{"compound": "Mo5As4", "space_group": "I4/m", "system": "(110) surface, 6.8 Å film", "method": "PBEsol", "DOS near E_F (about ±0.2 eV) [states/eV per atom]": 0.887}
{"compound": "CuFe(110) surface", "space_group": "No. 123", "system": "3.5 Å film", "method": "RPBE", "DOS near E_F (about ±0.2 eV) [states/eV per atom]": 1.066, "degree of spin polarisation around E_F [%]": -74.15, "maximum site-projected spin moment [μ_B]": 2.712}
{"compound": "TiNbAlC", "space_group": "P-6m2", "system": "(11-20) surface, 4.6 Å film", "method": "PBE", "DOS near E_F (about ±0.2 eV) [states/eV per atom]": 0.751}
{"compound": "Y2BNBr2", "space_group": "Cm", "system": "sheet, 1 layer", "method": "LDA", "DOS near E_F (about ±0.2 eV) [states/eV per atom]": 0.342}
{"compound": "Ni2Co", "system": "thin (0001)-oriented layer, about 12 Å thick ({111} on the underlying cubic axes), with Pt for the outermost Ni", "method": "PBEsol", "DOS near E_F (about ±0.2 eV) [states/eV per atom]": 1.146, "degree of spin polarisation around E_F [%]": -70.10, "maximum site-projected spin moment [μ_B]": 1.769}
{"compound": "WNbS2Se2", "space_group": "No. 8", "method": "LDA", "DOS near E_F (about ±0.2 eV) [states/eV per atom]": 0.498}
{"compound": "ordered Hf0.5Ti0.5Si2", "space_group": "No. 38", "method": "PBE", "DOS near E_F (about ±0.2 eV) [states/eV per atom]": 0.239}
{"compound": "rocksalt ScC", "space_group": "No. 225", "method": "r2SCAN", "DOS near E_F (about ±0.2 eV) [states/eV per atom]": 0.677, "⟨v_F⟩ [10⁵ m/s]": 5.936}
{"compound": "Y3Si2I(11-20) surface", "space_group": "No. 164", "system": "8.3 Å film", "method": "PBEsol", "DOS near E_F (about ±0.2 eV) [states/eV per atom]": 0.522}
{"compound": "WHfO4(010) surface", "space_group": "No. 65", "system": "6.9 Å film", "method": "PBE", "DOS near E_F (about ±0.2 eV) [states/eV per atom]": 0.729}
{"compound": "Ni(110) surface", "system": "3.7 Å film", "method": "PBEsol", "DOS near E_F (about ±0.2 eV) [states/eV per atom]": 1.999, "degree of spin polarisation around E_F [%]": -83.39, "maximum site-projected spin moment [μ_B]": 0.834}
{"compound": "ordered Sn0.5Ge0.5", "system": "thin (100)-oriented layer, about 11 Å thick, with Pb for the outermost Sn", "method": "PBE", "DOS near E_F (about ±0.2 eV) [states/eV per atom]": 0.388}
{"compound": "NiAs-type IrSn", "space_group": "P63/mmc", "method": "LDA", "DOS near E_F (about ±0.2 eV) [states/eV per atom]": 0.390, "⟨v_F⟩ [10⁵ m/s]": 7.788}
{"compound": "BaCr2As2", "space_group": "I4/mmm", "system": "(101) surface, 7.6 Å film", "method": "PBEsol", "remark": "not the ground state", "DOS near E_F (about ±0.2 eV) [states/eV per atom]": 0.675, "degree of spin polarisation around E_F [%]": -10.75, "maximum site-projected spin moment [μ_B]": 2.970}
{"compound": "Co6NbGe6(10-11) surface", "space_group": "No. 191", "system": "7.5 Å film", "method": "PBE", "DOS near E_F (about ±0.2 eV) [states/eV per atom]": 0.768}
{"compound": "Ti2CN", "space_group": "No. 166", "method": "PBE", "DOS near E_F (about ±0.2 eV) [states/eV per atom]": 0.341, "⟨v_F⟩ [10⁵ m/s]": 5.867}
{"compound": "AlFe2V(110) surface", "space_group": "No. 225", "system": "4.0 Å film", "method": "PBEsol", "remark": "doubtful", "DOS near E_F (about ±0.2 eV) [states/eV per atom]": 1.466}
{"compound": "Ni2B", "space_group": "No. 140", "method": "PBEsol", "DOS near E_F (about ±0.2 eV) [states/eV per atom]": 0.636}
{"compound": "rock-salt InP", "space_group": "Fm-3m", "system": "(001) surface, 8.2 Å film", "method": "LDA (VWN)", "DOS near E_F (about ±0.2 eV) [states/eV per atom]": 0.577}
{"compound": "Pd", "method": "RPBE", "DOS near E_F (about ±0.2 eV) [states/eV per atom]": 2.110, "⟨v_F⟩ [10⁵ m/s]": 2.901}
{"compound": "Sn2ZnNi", "system": "thin (10-10)-oriented layer, about 7 Å thick, with In for the outermost Sn", "method": "PBE", "remark": "doubtful", "DOS near E_F (about ±0.2 eV) [states/eV per atom]": 0.556}
{"compound": "NiVF(11-20) surface", "space_group": "No. 160", "system": "6.6 Å film", "method": "revPBE", "DOS near E_F (about ±0.2 eV) [states/eV per atom]": 0.951}
{"compound": "NiPd2RuGe2(001) surface", "space_group": "No. 115", "system": "13.0 Å film", "method": "LDA", "DOS near E_F (about ±0.2 eV) [states/eV per atom]": 0.978}
{"compound": "Mo5W2(100) surface", "space_group": "No. 12", "system": "14.0 Å film", "method": "LDA", "DOS near E_F (about ±0.2 eV) [states/eV per atom]": 0.744}
{"compound": "Td-WTe2", "system": "2D slab, 2 layers", "method": "r2SCAN", "DOS near E_F (about ±0.2 eV) [states/eV per atom]": 0.155}
{"compound": "Sn3Ba", "space_group": "No. 194", "method": "PBEsol", "DOS near E_F (about ±0.2 eV) [states/eV per atom]": 0.420}
{"compound": "MoPt2-type Ni2V(001) surface", "system": "3.8 Å film", "method": "r²SCAN+rVV10", "DOS near E_F (about ±0.2 eV) [states/eV per atom]": 1.849}
{"compound": "CuSr2O4", "space_group": "No. 139", "method": "PBEsol", "DOS near E_F (about ±0.2 eV) [states/eV per atom]": 0.603}
{"compound": "C1b MnNiSb(110) surface", "system": "4.2 Å film", "method": "PBE", "DOS near E_F (about ±0.2 eV) [states/eV per atom]": 0.655, "maximum site-projected spin moment [μ_B]": 3.697}
{"compound": "InAu3", "space_group": "No. 139", "method": "PBE", "DOS near E_F (about ±0.2 eV) [states/eV per atom]": 0.302, "⟨v_F⟩ [10⁵ m/s]": 10.80}
{"compound": "bcc Au", "method": "optB88-vdW", "remark": "doubtful", "DOS near E_F (about ±0.2 eV) [states/eV per atom]": 0.285}
{"compound": "SnSrP(100) surface", "space_group": "No. 129", "system": "4.3 Å film", "method": "PBEsol", "DOS near E_F (about ±0.2 eV) [states/eV per atom]": 0.350}